FeTaO₄ (#109) was studied in DFT-PBE, where its calculated band-gap energy equals 0.67 eV.
LiGdCu₂Sb₂ (#164) was studied in DFT-r2SCAN, where its density equals 7.49 g cm⁻³, its signed distance to the hull of all other phases (positive above) equals 14 meV atom⁻¹, its energy of cohesion equals 3.70 eV per atom and its density of states at the Fermi level equals 0.07 per eV per atom.